When HfInRh2(110) surface in I4/mmm is calculated with r²SCAN, the specific surface energy is 2.08 J/m^2. When face-centered cubic Pb(110) surface is calculated with r2SCAN+rVV10, the specific surface energy is 0.51 J/m^2. As measured, Pb (Fm-3m) has a mean surface energy of 0.56 J/m² (generally measured just below melting point). We ran r2SCAN+rVV10 on Se48Si23Sn(13-1) surface in C2 and found that its specific surface energy is 0.14 J/m^2. When chalcopyrite BCuSe2(211) surface in I-42d is calculated with GGA-PBEsol, the specific surface energy is 0.51 J/m^2. We ran r2SCAN+rVV10 on MoN8Ti7(100) surface in Fm-3m and found that its specific surface energy is 1.73 J/m^2. We ran r²SCAN on the (010) surface of KZnScTe3 in Cmcm and found that its specific surface energy is 0.21 J/m^2. When Pr4Sb3Se(10-1) surface in P2/c is calculated with r²SCAN, the specific surface energy is 0.54 J/m^2. We ran r²SCAN on Li2Pt3Sc3(10-10) surface in P63/mcm and found that its specific surface energy is 1.18 J/m^2. When the (100) surface of NiIr14 in P42/mnm (no spin) is calculated with r²SCAN (remark: perhaps lowered by a distortion), the specific surface energy is 2.03 J/m^2. When AgAuSe4(100) surface in P21/m is calculated with r²SCAN, the specific surface energy is 0.18 J/m^2. When the (0001) surface of Ti2SnO6 in P-31m is calculated with r2SCAN+U+rVV10, the specific surface energy is 1.52 J/m^2. We ran r2SCAN+rVV10 on GdTe6U(001) surface in Amm2 and found that its specific surface energy is 0.18 J/m^2.